First-principles data

Within DFT (r2SCAN), TlBaSnNbO₆ (F4̄3m, No. 216) is found to have a volume of 13.7 Å³ per atom.
Within DFT (r2SCAN), Bi₄O₇ (P1̄, No. 2) is found to have an energy of formation of -1.20 eV per atom.
indium arsenate (P2/c, No. 13) was studied in r2SCAN+rVV10, where its mean electron mass equals 0.24 electron masses.
Within DFT (r2SCAN), the (101) surface of SrLaCdNbO₆ (P2₁, No. 4) is found to have a surface energy of 1.23 J/m².